bare cobalt(0001), dicarbonyl(cyclopentadienyl)cobalt adsorbed on a full inhibitor layer of (dimethylamino)trimethylsilane (bound by SiMe3(NMe2) → SiC5H14N* + ½ H2; 2.0 per nm²), 1.47 nm² surface unit cell / r2SCAN+rVV10 / shortest distance from the molecule's C to the surface's Co 1.92 Å / height of the precursor's Co above the undisturbed layer's top heavy atom -3.1 Å / net Bader charge of the adsorbed molecule -1.39 e